| formula | symmetry | system | functional | work function Φ [eV] |
|---|---|---|---|---|
| MnCoGe (10-10) | P63/mmc, hexagonal | 10.4 Å thick layer | PBEsol | 4.8 |